Computed values

## rhombohedral BaCuZnAl (R3m)
MS2 results
DOS near EF (about ±0.2 eV): 0.605 states/eV per atom
⟨vF⟩: 4.545 10⁵ m/s

## hexagonal WRh3 (P63/mmc)
r2SCAN+rVV10 results
DOS near EF (about ±0.2 eV): 0.724 states/eV per atom

## Ba2Sc2P2C (I4/mmm), on the lattice of Ba2Sc2P2O
DFT-LDA results
DOS near EF (about ±0.2 eV): 0.287 states/eV per atom

## hexagonal TaNiP (P63/mmc), in the unit cell of HfNiP
GGA-PBEsol results
DOS near EF (about ±0.2 eV): 0.330 states/eV per atom
largest local magnetic moment (spin contribution): 0.000 μB
Drude plasma energy ħω_p averaged over directions: 1.984 eV
free-carrier plasma energy in the ab plane: 1.915 eV
intraband plasma frequency ωp (E ∥ c): 2.115 eV
direction-averaged ρλ: 36.85 10⁻¹⁶ Ω m²

## hexagonal Ti4AuAsN2 (P-6m2)
HSE results
DOS near EF (about ±0.2 eV): 0.321 states/eV per atom

## BaIrSiO6 (P312), -1% uniaxial strain along [11-20]
GGA-PBEsol results
DOS near EF (about ±0.2 eV): 0.615 states/eV per atom
spin polarization around the Fermi energy: 28.08 %
largest local magnetic moment (spin contribution): 0.560 μB

## orthorhombic YScPdZn (Amm2)
optB88-vdW results
DOS near EF (about ±0.2 eV): 0.917 states/eV per atom
⟨vF⟩: 2.829 10⁵ m/s

## monoclinic Ti2Pt3 (C2/m)
vdW-DF3-opt1 results
DOS near EF (about ±0.2 eV): 0.861 states/eV per atom